amorphous indium gallium zinc oxide with an atomic ratio of In:Ga:Zn = 1:1:2, Ga atom (bonded to 4 O at 1.82 to 1.88 Å), pristine, quenched model 8 by r2SCAN (remark: such values missed their lab check; a learned potential made the glass) -> C_Q(⁷¹Ga) -17.2 MHz, asymmetry parameter of the nuclear quadrupole interaction 0.49
Sb4/Ag(111), unreacted with the surface by PBEsol (remark: the same calculation in r2SCAN+rVV10 missed its lab check) -> energy difference between heaped or upright and flat-lying structures (former minus latter) 1.48 eV
amorphous In-Ga-Zn oxide (In:Ga:Zn = 2:1:2), Ga atom (bonded to 5 O at 1.82 to 2.20 Å), defect-free, quenched sample 7 by HSE06 on r2SCAN geometries (remark: such values missed their lab check; a learned potential made the glass; the sign means little, as η is near 1) -> C_Q(⁷¹Ga) -15.0 MHz
aqueous-phase deprotonation step [Sr(C3H2O4)(H2O)7] → [Sr(C3H2O4)(OH)(H2O)5]⁻ + H2O + H⁺, ligand, in any protonation state: malonate by ωB97M-V/SMD//B3LYP-D4 with 12 explicit outer waters (remark: this method missed its lab check; the method's mean absolute error on like measurements is 1.6 log units) -> pKa (25 °C) 13.7, Δ_rG° at 25 °C 78.2 kJ mol⁻¹
Al(CH3CH(CH2)CH3)Cl adsorbed on Al/Cu-terminated θ-CuAl2(101) by RPBE//rev-vdW-DF2 (remark: the same calculation in rev-vdW-DF2 missed its lab check) -> formation energy taking Al(s), CH4(g), HCl(g) and H2(g) as the reference states 1.80 eV
incoming I atom adsorbed on Ru(0001) with 4.9 C2H5 per nm² already on the surface, 1.02 nm² surface supercell by rev-vdW-DF2 (remark: this method missed its lab check on clean surfaces; the layer has a lower arrangement that the search missed; the search may have missed a lower arrangement of the layer) -> E_ad (negative = bound) -3.41 eV, change in adsorption energy relative to the clean surface (positive = weaker binding) 0.29 eV
a-In-Zn-O (cation ratio In:Zn = 1:1), In atom (bonded to 6 O at 2.12 to 2.23 Å), pristine, quenched model 6 by HSE06 on r2SCAN geometries (remark: such values missed their lab check, which had only other elements; a learned potential made the glass; the sign means little, as η is near 1) -> ¹¹⁵In quadrupolar coupling constant C_Q -120 MHz
gas-phase ligand-exchange reaction GaF3 + SiH2I2 → GaF2I + SiH2FI by ωB97M-V//ωB97X-D3(BJ) -> transmission coefficient κ (Eckart tunneling, highest TS, 100 °C) 1, transmission coefficient κ (Eckart tunneling, highest TS, 200 °C) 1, transmission coefficient κ (Eckart tunneling, highest TS, 300 °C) 1, transmission coefficient κ (Eckart tunneling, highest TS, 400 °C) 1